DFT results

model 2 of the amorphous SiO$_{2}$/amorphous InGaZnO$_{4}$ heterostructure, O vacancy with added N (charge +1; 1.6 Å into the amorphous SiO2 from the interface; nearest its centre are N at 0.0 Å, O at 1.5 Å and Si at 1.7 Å) in a stack by PBEsol on HSE06 geometries (remark: atoms' shifts narrowly missed their lab check; one small model of the interface) -> initial-state contribution to the defect-induced O 1s binding-energy shift of an atom 1.5 Å from the defect's center 3.12 eV, initial-state contribution to the defect-induced Si 2p binding-energy shift of an atom 1.7 Å from the defect's center 1.18 eV, initial-state contribution to the defect-induced In 3d binding-energy shift of an atom 2.1 Å from the defect's center 0.37 eV, initial-state contribution to the defect-induced Si 2p binding-energy shift of an atom 2.5 Å from the defect's center 0.95 eV, initial-state contribution to the defect-induced O 1s binding-energy shift of an atom 2.6 Å from the defect's center 1.19 eV, defect-induced O 1s XPS binding energy shift in the initial-state approximation for the one atom of the lower-valued of 2 types located 2.7 Å from the center of the defect 0.44 eV
(001)Si/HfSiO$_{4}$ structure, Si dangling bond (backed by two Si and one O) (charge 0; spin moment 1 μB; 0.6 Å into the Si from the interface; nearest its centre are Si at 0.0 Å, O at 1.7 Å and Si at 2.3 Å) in a stack by PBEsol on HSE06 geometries (remark: atoms' shifts narrowly missed their lab check; one small model of the interface) -> initial-state contribution to the defect-induced O 1s binding-energy shift of an atom 4.1 Å from the defect's center 0.04 eV, initial-state contribution to the defect-induced Si 2p binding-energy shift of an atom 4.2 Å from the defect's center 0.01 eV
SiO2 on Si(111) (model 2), Si dangling bond (backed by three O) (charge +1; 1.0 Å into the amorphous SiO2 from the interface; nearest its centre are Si at 0.0 Å, O at 1.6 Å and O at 1.6 Å) in a stack by PBEsol on HSE06 geometries (remark: atoms' shifts narrowly missed their lab check; one small model of the interface) -> change in O 1s binding energy on introducing the defect (initial-state model, single atom, higher in value of 2 kinds of site 3.4 Å from the defect centre) 0.76 eV, initial-state contribution to the defect-induced O 1s binding-energy shift of an atom 3.6 Å from the defect's center 0.49 eV, initial-state contribution to the defect-induced O 1s binding-energy shift of an atom 3.7 Å from the defect's center 0.27 eV, initial-state contribution to the defect-induced Si 2p binding-energy shift of an atom 3.9 Å from the defect's center 0.43 eV
amorphous ZrO$_{2}$ sandwiched between TiN(001) electrodes with 5.2 additional O atoms/nm², O vacancy (4.1 Å into the amorphous ZrO2 from the electrode's outer plane; nearest its centre are O at 1.4 Å, Zr at 1.7 Å and O at 1.9 Å) in a stack by PBEsol on r2SCAN geometries (remark: atoms' shifts narrowly missed their lab check; one small model of the interface; includes a wider rearrangement of the stack; atoms move off their sites; a lower structure may be missing) -> initial-state contribution to the defect-induced O 1s binding-energy shift of an atom 1.4 Å from the defect's center 0.45 eV, initial-state contribution to the defect-induced Zr 3d binding-energy shift of an atom 1.7 Å from the defect's center 0.30 eV, initial-state contribution to the defect-induced O 1s binding-energy shift of an atom 1.9 Å from the defect's center 0.43 eV, initial-state contribution to the defect-induced Zr 3d binding-energy shift of an atom 2.3 Å from the defect's center -0.42 eV, initial-state contribution to the defect-induced O 1s binding-energy shift of an atom 2.5 Å from the defect's center 0.11 eV, initial-state contribution to the defect-induced Zr 3d binding-energy shift of an atom 2.6 Å from the defect's center 0.22 eV
orthorhombic-phase (100) Hf$_{0.5}$Zr$_{0.5}$O$_{2}$ on top of a-SiO$_{2}$, O vacancy with added 2 H (charge +4; 0.7 Å into the amorphous SiO2 from the interface; nearest its centre are O at 1.1 Å, Si at 1.5 Å and O at 1.6 Å) in a stack by PBEsol on HSE06 geometries (remark: atoms' shifts narrowly missed their lab check; one small model of the interface; the alloy is an ordered stand-in; the passivant doesn't stay bonded at the defect) -> initial-state contribution to the defect-induced O 1s binding-energy shift of an atom 3.9 Å from the defect's center 1.10 eV, defect-induced O 1s XPS binding energy shift in the initial-state approximation for the one atom of the lower-valued of 2 types located 4.0 Å from the center of the defect 0.93 eV, change in O 1s binding energy on introducing the defect (initial-state model, single atom, higher in value of 2 kinds of site 4.0 Å from the defect centre) 1.28 eV, initial-state contribution to the defect-induced O 1s binding-energy shift of an atom 4.4 Å from the defect's center 1.04 eV, initial-state contribution to the defect-induced O 1s binding-energy shift of an atom 4.5 Å from the defect's center 0.90 eV, initial-state contribution to the defect-induced O 1s binding-energy shift of an atom 4.7 Å from the defect's center 0.82 eV
Al2O3 on As-terminated GaAs(001), As dangling bond (backed by two Ga) with added Cl (charge 0; 0.5 Å into the GaAs from the interface; nearest its centre are As at 1.5 Å, Cl at 1.5 Å and Ga at 2.4 Å) in a stack by PBEsol on HSE06 geometries (remark: atoms' shifts narrowly missed their lab check; one small model of the interface; the passivant doesn't stay bonded at the defect; the defect has rebonded away from its first site) -> initial-state contribution to the defect-induced O 1s binding-energy shift of an atom 4.1 Å from the defect's center 0.00 eV, initial-state contribution to the defect-induced Ga 2p binding-energy shift of an atom 4.2 Å from the defect's center -0.04 eV, initial-state contribution to the defect-induced As 3d binding-energy shift of an atom 4.3 Å from the defect's center -0.07 eV, initial-state contribution to the defect-induced O 1s binding-energy shift of an atom 4.4 Å from the defect's center -0.32 eV, initial-state contribution to the defect-induced As 3d binding-energy shift of an atom 4.5 Å from the defect's center 0.05 eV, initial-state contribution to the defect-induced Al 2p binding-energy shift of an atom 4.9 Å from the defect's center 0.24 eV
Al$_{2}$O$_{3}$/In$_{0.5}$Ga$_{0.5}$As(110) interface, As dangling bond (backed by two Ga and one In) with added F (charge 0; 0.3 Å into the amorphous Al2O3 from the interface; nearest its centre are As at 1.8 Å, F at 1.8 Å and Ga at 2.3 Å) in a stack by PBEsol on HSE06 geometries (remark: atoms' shifts narrowly missed their lab check; one small model of the interface; the alloy is an ordered stand-in; the passivant doesn't stay bonded at the defect; the defect has rebonded away from its first site) -> initial-state contribution to the defect-induced O 1s binding-energy shift of an atom 4.1 Å from the defect's center -0.17 eV, initial-state contribution to the defect-induced Al 2p binding-energy shift of an atom 4.2 Å from the defect's center -0.23 eV, initial-state contribution to the defect-induced O 1s binding-energy shift of an atom 4.5 Å from the defect's center -0.34 eV, defect-induced Al 2p XPS binding energy shift in the initial-state approximation for the one atom of the lower-valued of 2 types located 4.5 Å from the center of the defect -0.20 eV, change in Al 2p binding energy on introducing the defect (initial-state model, single atom, higher in value of 2 kinds of site 4.5 Å from the defect centre) -0.03 eV
a-HfO$_{2}$ on monolayer WSe$_{2}$, O vacancy (charge 0; 6.4 Å into the amorphous HfO2 from the interface; nearest its centre are Hf at 2.0 Å, Hf at 2.0 Å and Hf at 2.0 Å) in a stack by PBEsol on HSE06+D3(BJ) geometries (remark: atoms' shifts narrowly missed their lab check; one small model of the interface) -> initial-state contribution to the defect-induced O 1s binding-energy shift of an atom 3.5 Å from the defect's center -0.06 eV, initial-state contribution to the defect-induced Hf 4f binding-energy shift of an atom 3.5 Å from the defect's center -0.04 eV
amorphous-Al$_{2}$O$_{3}$/β-Ga$_{2}$O$_{3}$($\bar{2}$01) stack, interstitial H (charge +1; 4.0 Å into the β-Ga2O3 from the interface; nearest its centre are H at 0.0 Å, O at 1.0 Å and O at 2.3 Å) in a stack by PBEsol on HSE06 geometries (remark: atoms' shifts narrowly missed their lab check; one small model of the interface; the glass has partly ordered) -> defect-induced O 1s XPS binding energy shift in the initial-state approximation for the one atom of the lower-valued of 2 types located 2.6 Å from the center of the defect 0.34 eV, change in O 1s binding energy on introducing the defect (initial-state model, single atom, higher in value of 2 kinds of site 2.6 Å from the defect centre) 0.40 eV, initial-state contribution to the defect-induced Ga 2p binding-energy shift of an atom 2.7 Å from the defect's center 0.63 eV, initial-state contribution to the defect-induced Ga 2p binding-energy shift of an atom 2.8 Å from the defect's center 0.34 eV, defect-induced ΔE$_{B}$(O 1s) (initial state, averaged over 2 atoms 3.0 Å from the defect center) 0.38 eV, initial-state contribution to the defect-induced Ga 2p binding-energy shift of an atom 3.1 Å from the defect's center 0.32 eV
nitrided SiO2 on the polar faces of 4H-SiC, interstitial H (charge -1; 3.1 Å into the amorphous SiO2 from the interface at the Si face (0001) of 4H-SiC; nearest its centre are H at 0.0 Å, Si at 1.5 Å and O at 2.2 Å) in a stack by PBEsol on HSE06 geometries (remark: atoms' shifts narrowly missed their lab check; one small model of the interface) -> initial-state contribution to the defect-induced O 1s binding-energy shift of an atom 3.5 Å from the defect's center -0.62 eV, initial-state contribution to the defect-induced O 1s binding-energy shift of an atom 3.6 Å from the defect's center -0.40 eV, initial-state contribution to the defect-induced O 1s binding-energy shift of an atom 3.7 Å from the defect's center -0.58 eV, initial-state contribution to the defect-induced Si 2p binding-energy shift of an atom 3.9 Å from the defect's center -0.43 eV
Mo(110)/monoclinic HfO$_{2}$(010)/Mo(110) stack, N on O's site (1.4 Å outside the electrode's outer plane; nearest its centre are N at 0.0 Å, Mo at 2.1 Å and Mo at 2.1 Å) in a stack by PBEsol on r2SCAN geometries (remark: atoms' shifts narrowly missed their lab check; one small model of the interface) -> initial-state contribution to the defect-induced O 1s binding-energy shift of an atom 3.7 Å from the defect's center -0.06 eV, initial-state contribution to the defect-induced Mo 3d binding-energy shift of an atom 3.8 Å from the defect's center 0.00 eV, initial-state contribution to the defect-induced Hf 4f binding-energy shift of an atom 3.9 Å from the defect's center 0.02 eV
a-Al$_{2}$O$_{3}$ on monolayer MoS$_{2}$, O dangling bond (backed by two Al) (charge -1; 1.1 Å into the amorphous Al2O3 from the interface; nearest its centre are O at 0.0 Å, Al at 1.7 Å and Al at 1.7 Å) in a stack by PBEsol on HSE06+D3(BJ) geometries (remark: atoms' shifts narrowly missed their lab check; one small model of the interface; includes a wider rearrangement of the stack) -> defect-induced O 1s XPS binding energy shift in the initial-state approximation for an atom located 3.0 Å from the center of the defect, ranked 3rd of the 3 types there in descending order of value -0.37 eV, defect-induced O 1s XPS binding energy shift in the initial-state approximation for an atom located 3.0 Å from the center of the defect, ranked 2nd of the 3 types there in descending order of value -0.28 eV, initial-state O 1s BE shift due to the defect for the atom with the highest of 3 distinct values 3.0 Å from its center 0.22 eV, defect-induced O 1s XPS binding energy shift in the initial-state approximation for the one atom of the lower-valued of 2 types located 3.1 Å from the center of the defect -0.93 eV, change in O 1s binding energy on introducing the defect (initial-state model, single atom, higher in value of 2 kinds of site 3.1 Å from the defect centre) -0.34 eV, initial-state contribution to the defect-induced S 2p binding-energy shift of an atom 3.1 Å from the defect's center -0.27 eV
amorphous HfO2 on amorphous In2O3, O vacancy with added F (charge +1; 5.5 Å into the amorphous HfO2 from the interface; nearest its centre are F at 0.0 Å, Hf at 2.1 Å and Hf at 2.1 Å) in a stack by PBEsol on HSE06 geometries (remark: atoms' shifts narrowly missed their lab check; one small model of the interface) -> initial-state contribution to the defect-induced O 1s binding-energy shift of an atom 3.4 Å from the defect's center 0.11 eV, initial-state contribution to the defect-induced O 1s binding-energy shift of an atom 3.5 Å from the defect's center 0.12 eV, initial-state contribution to the defect-induced O 1s binding-energy shift of an atom 3.6 Å from the defect's center 0.16 eV
a-Al$_{2}$O$_{3}$-coated a-InGaZn$_{4}$O$_{7}$, Zn on Al's site (charge -1; 0.2 Å into the amorphous InGaZn4O7 from the interface; nearest its centre are Zn at 0.0 Å, O at 1.9 Å and O at 1.9 Å) in a stack by PBEsol on HSE06 geometries (remark: atoms' shifts narrowly missed their lab check; one small model of the interface) -> defect-induced O 1s XPS binding energy shift in the initial-state approximation for the one atom of the lower-valued of 2 types located 1.9 Å from the center of the defect -0.61 eV, change in O 1s binding energy on introducing the defect (initial-state model, single atom, higher in value of 2 kinds of site 1.9 Å from the defect centre) -0.32 eV, initial-state contribution to the defect-induced O 1s binding-energy shift of an atom 2.1 Å from the defect's center -0.43 eV, initial-state contribution to the defect-induced O 1s binding-energy shift of an atom 2.2 Å from the defect's center -0.42 eV, initial-state contribution to the defect-induced O 1s binding-energy shift of an atom 2.4 Å from the defect's center -0.70 eV, defect-induced Al 2p XPS binding energy shift in the initial-state approximation for the one atom of the lower-valued of 2 types located 2.9 Å from the center of the defect -0.60 eV
a-ZrO$_{2}$-coated a-Al$_{2}$O$_{3}$, O vacancy (charge 0; 5.6 Å into the amorphous ZrO2 from the interface; nearest its centre are Zr at 2.3 Å, O at 2.3 Å and Zr at 2.3 Å) in a stack by PBEsol on HSE06 geometries (remark: atoms' shifts narrowly missed their lab check; one small model of the interface) -> change in O 1s binding energy on introducing the defect (initial-state model, single atom, higher in value of 2 kinds of site 3.3 Å from the defect centre) 0.06 eV, defect-induced O 1s XPS binding energy shift in the initial-state approximation for the one atom of the lower-valued of 2 types located 3.5 Å from the center of the defect -0.07 eV, change in O 1s binding energy on introducing the defect (initial-state model, single atom, higher in value of 2 kinds of site 3.5 Å from the defect centre) 0.03 eV, initial-state contribution to the defect-induced Zr 3d binding-energy shift of an atom 3.6 Å from the defect's center -0.01 eV, initial-state contribution to the defect-induced O 1s binding-energy shift of an atom 3.6 Å from the defect's center 0.00 eV
a-Al$_{2}$O$_{3}$-coated a-InGa$_{3}$Zn$_{2}$O$_{8}$, Ga vacancy with added H (charge -2; 1.6 Å into the amorphous InGa3Zn2O8 from the interface; nearest its centre are O at 1.0 Å, Zn at 1.3 Å and H at 1.3 Å) in a stack by PBEsol on HSE06 geometries (remark: atoms' shifts narrowly missed their lab check; one small model of the interface; includes a wider rearrangement of the stack; atoms move off their sites) -> initial-state contribution to the defect-induced O 1s binding-energy shift of an atom 2.8 Å from the defect's center -0.53 eV, initial-state contribution to the defect-induced O 1s binding-energy shift of an atom 3.0 Å from the defect's center -0.58 eV, initial-state contribution to the defect-induced O 1s binding-energy shift of an atom 3.1 Å from the defect's center -0.44 eV, initial-state contribution to the defect-induced Al 2p binding-energy shift of an atom 3.2 Å from the defect's center -0.86 eV, initial-state contribution to the defect-induced In 3d binding-energy shift of an atom 3.3 Å from the defect's center -0.22 eV, initial-state contribution to the defect-induced Ga 2p binding-energy shift of an atom 3.4 Å from the defect's center -0.51 eV
a-HfO$_{2}$-coated a-In$_{3}$GaZn$_{2}$O$_{8}$, O vacancy with added NH (charge 0; 0.1 Å into the amorphous In3GaZn2O8 from the interface; nearest its centre are H at 0.5 Å, N at 0.5 Å and Zn at 2.0 Å) in a stack by PBEsol on HSE06 geometries (remark: atoms' shifts narrowly missed their lab check; one small model of the interface; a lower structure may be missing) -> initial-state contribution to the defect-induced O 1s binding-energy shift of an atom 3.7 Å from the defect's center -0.03 eV, initial-state contribution to the defect-induced O 1s binding-energy shift of an atom 3.9 Å from the defect's center -0.06 eV
a-HfO$_{2}$-coated a-SiO$_{2}$, interstitial O (charge -2; 0.3 Å into the amorphous SiO2 from the interface; nearest its centre are O at 0.0 Å, Si at 1.6 Å and Hf at 2.1 Å) in a stack by PBEsol on HSE06 geometries (remark: atoms' shifts narrowly missed their lab check; one small model of the interface; includes a wider rearrangement of the stack; atoms move off their sites) -> initial-state contribution to the defect-induced O 1s binding-energy shift of an atom 3.4 Å from the defect's center -0.19 eV, initial-state contribution to the defect-induced Si 2p binding-energy shift of an atom 3.6 Å from the defect's center -0.49 eV, initial-state contribution to the defect-induced O 1s binding-energy shift of an atom 3.7 Å from the defect's center -0.25 eV, initial-state contribution to the defect-induced O 1s binding-energy shift of an atom 3.9 Å from the defect's center -0.83 eV
a-HfO$_{2}$-coated a-InGaZn$_{4}$O$_{7}$, O vacancy with added 2 H (charge +4; 2.0 Å into the amorphous InGaZn4O7 from the interface; nearest its centre are H at 0.8 Å, O at 1.3 Å and O at 1.5 Å) in a stack by PBEsol on HSE06 geometries (remark: atoms' shifts narrowly missed their lab check; one small model of the interface; includes a wider rearrangement of the stack; the passivant doesn't stay bonded at the defect) -> initial-state contribution to the defect-induced O 1s binding-energy shift of an atom 1.3 Å from the defect's center 0.57 eV, initial-state contribution to the defect-induced O 1s binding-energy shift of an atom 1.5 Å from the defect's center 1.49 eV, initial-state contribution to the defect-induced Zn 2p binding-energy shift of an atom 1.6 Å from the defect's center 0.18 eV, initial-state contribution to the defect-induced O 1s binding-energy shift of an atom 2.4 Å from the defect's center 0.48 eV, defect-induced Zn 2p XPS binding energy shift in the initial-state approximation for the one atom of the lower-valued of 2 types located 2.5 Å from the center of the defect 0.30 eV, change in Zn 2p binding energy on introducing the defect (initial-state model, single atom, higher in value of 2 kinds of site 2.5 Å from the defect centre) 0.51 eV